DFT results

Nowotny–Juza LiZnP (110), 18.3 Å thick film
functional: PET-OMAD-S (machine-learned potential)
surface energy: 0.71 J/m2

ZrTiSi2 in P21/m, (010) surface, 3.7 Å film
functional: PET-MAD-S 1.6 (machine-learned potential)
surface energy: 1.89 J/m2

Co in Fm-3m, (110) surface, 8.6 Å film
functional: DFT-PBEsol
surface energy: 2.89 J/m2
experiment: Co (Fm-3m): mean surface energy 1.95 J/m² (solid-vapour, near melting point)

L10 CuNi (110) in No. 123, 12.2 Å thick film
functional: DFT (r2SCAN)
surface energy: 2.20 J/m2